Computed values

BaTi4O6 (space group P4/mmm), Hf substituting for Ti (4-fold site), 1 in 12; DFT-PBEsol; electronic density of states near the Fermi level (within about 0.4 eV) 0.420 states/eV per atom
AgIn₄ (space group No. 87), (110) surface, 9.8 Å film; DFT-r2SCAN (remark: doubtful: the cells may differ in a second way, such as a distortion that only some of them made, so their differences needn't come from the stated change); electron work function 3.92 eV
TaNbW2 (space group Fm-3m), (110) surface, 6.8 Å film; DFT-PBEsol; surface energy 3.17 J/m2
Ni₂Ta₃ (space group No. 139), neutral Ta-site vacancy (13-fold site), 25-atom cell, Ta-rich; DFT (LDA) (remark: doubtful: it includes the strain energy of another functional's geometry); formation energy 3.82 eV
Au₂Ga₂Sb (space group No. 194), (0001) surface, 12.8 Å film; DFT (LDA); electron work function 4.54 eV
In₃Pt₂Y₂ (space group No. 12), neutral In on the Pt site, 28-atom cell, from the pure elements; DFT-HSE06 (remark: doubtful: it includes the strain energy of another functional's geometry); formation energy 2.06 eV
BaP₂Pt₂Y (space group No. 164), (11-20) surface, 6.2 Å film; HSE12s; electronic density of states near the Fermi level (within about 0.2 eV) 0.598 states/eV per atom
AsBa₄P (space group No. 123), (101) surface, 8.8 Å film; DFT-HSE06 (remark: doubtful: the gap is so narrow that the bands may be crossed or inverted); calculated bandgap 0.12 eV